Calculations on ScTaC2 [R-3m, rhombohedral] with r²SCAN yield a distance between the nearest tantalum and carbon atoms of 2.22 angstrom and a distance between the nearest scandium and carbon atoms of 2.32 angstrom. With r²SCAN+rVV10, we obtain for AsP3 [Cm, monoclinic] an E_hull of 61 meV per atom, an E_coh of 3.36 eV per atom and a mass per unit volume of 3.08 g/cm3. Calculations on CrPSe [P213, cubic] with r²SCAN yield an occupation n_3d per Cr atom of 4.8, a mean energy of the filled chromium 3d states measured from the valence band edge of -1.77 eV, an occupation n_3p per P atom of 3.6, a mean energy of the filled phosphorus 3p states measured from the valence band edge of -2.58 eV, an occupation n_4p per Se atom of 4.4 and a mean energy of the filled selenium 4p states measured from the valence band edge of -3.40 eV. With r²SCAN, we obtain for Cs2Rb5Au3O2 [I4/mmm, tetragonal] an occupation n_5p per Cs atom of 6.0, a mean energy of the filled cesium 5p states measured from the valence band edge of -9.29 eV, an occupation n_4p per Rb atom of 6.0, a mean energy of the filled rubidium 4p states measured from the valence band edge of -11.52 eV, an occupation n_5d per Au atom of 10 and a mean energy of the filled gold 5d states measured from the valence band edge of -3.36 eV. Calculations on Sr2YCu2GaO7 [Ima2] with r²SCAN shifted to the HSE06 gap yield a long-wavelength index of refraction of 2.11, a high-frequency dielectric constant of 4.43, an optical constant n at 589 nm of 2.23, an optical anisotropy Δn in the long-wavelength limit of 0.313, a birefringence at 589 nm of 0.437 and an Abbe number of 10. Calculations on Sr4WN4Cl2 [P21/m, monoclinic] with r²SCAN yield an average Bader volume of Sr of 18.9 Å^3, an average Bader volume of W of 12.1 Å^3, an average Bader volume of N of 19.3 Å^3 and an average Bader volume of Cl of 35.7 Å^3. With r²SCAN, we obtain for La2Pd3Ga4Si [P-4m2, tetragonal] an average Bader volume of La of 22.0 Å^3, an average Bader volume of Pd of 21.9 Å^3, an average Bader volume of Ga of 16.3 Å^3 and an average Bader volume of Si of 20.3 Å^3. With r²SCAN, we obtain for Ce2Ni3CuSi4 [P-4m2, tetragonal] an occupation n_5d per Ce atom of 2.6, a centroid of the occupied Ce 5d PDOS (E_F = 0) of -2.93 eV, an occupation n_4f per Ce atom of 1.0, a centroid of the occupied Ce 4f PDOS (E_F = 0) of -0.69 eV, an occupation n_3d per Ni atom of 8.8 and a centroid of the occupied Ni 3d PDOS (E_F = 0) of -2.39 eV.